monteponite (cadmium(II) oxide), (001)-oriented surface, film 9.4 angstroms in thickness by r2SCAN+D3(BJ) → electron affinity 4.8 eV
InGaAlN3 [P21], (100) surface, 4.9 Å film by HSE06@PBE → ionization potential 5.9 eV
TiSiO4 [Cmmm] by HSE03 → calculated band gap 2.4 eV
YAl4GaN6 [C2] by MACE-MPA-0 (machine-learned potential) → energy of formation -1.0 eV per atom